MgHg2S3 (space group Cc) by WC (remark: doubtful: it includes the strain energy of another functional's geometry) -> formation enthalpy -0.61 eV per atom
TiPd2In (space group P4/mmm) by RPA@r2SCAN -> formation enthalpy -0.62 eV per atom
Mn3TeO8 (space group P2) by PBEsol -> formation enthalpy -1.54 eV per atom
TaMn2P2 (space group I4/mmm) by r2SCAN -> formation enthalpy -0.31 eV per atom